DFT results

PrZrCl7 (space group P-1)
functional: r2SCAN+rVV10
remark: 4f moments left out
net spin moment: 0.00 μ_B/atom

CrNiC (space group Pc)
functional: DFT-r2SCAN
remark: the magnetic order is undecided
net spin moment: 0.00 μ_B/atom

GeMoO5 (space group P-1)
functional: r2SCAN+rVV10
ΔEf: -1.95 eV atom⁻¹

ordered GaSb0.5As0.5 (space group I-42d)
functional: r2SCAN+rVV10
shear modulus of elasticity: 41 GPa
elastic modulus (E): 101 GPa

Al3NbO6 (space group Cmcm)
functional: DFT-r2SCAN
average volume per atom: 10.0 A^3/atom

Ir2Zn3Sn5 (space group C2/c)
functional: DFT-r2SCAN
net spin moment: 0.00 μ_B/atom

LaNdMn2As2Te2 (space group Pmm2), transition: Curie
functional: HSE06 fit to orders, Monte Carlo
TC from Jij fitted to HSE06 energies of spin configurations: 269 K

Ni3HfO5 (space group P21/c)
functional: r2SCAN+U
calculated direct band gap: 3.53 eV

Ni2TeS2 (space group Pmn21)
functional: r2SCAN+rVV10
average volume per atom: 19.6 A^3/atom

CuScTcS4 (space group Imm2)
functional: DFT-r2SCAN
K0: 87 GPa

Cu3AsTe4 (space group P-43m)
functional: r2SCAN+rVV10
ΔEf: -0.03 eV atom⁻¹

ZrNbAl (space group P4/nmm)
functional: DFT-r2SCAN
mass density: 6.03 g/cc
energy relative to the most stable decomposition products: 128 meV/atom
atomization energy per atom: 5.50 eV atom⁻¹
Fermi-level density of states: 0.64 per eV per atom